CuSi2P3 in Imm2
functional: PET-OMAD-S (machine-learned potential)
lowest zone-center optical phonon frequency (negative if imaginary): 103.1 cm-1
lattice thermal conductivity (κxx + κyy + κzz)/3 at 300 K: 22.93 W m⁻¹ K⁻¹
lattice thermal conductivity (κxx + κyy + κzz)/3 at 300 K with one isotope per element: 23.25 W m⁻¹ K⁻¹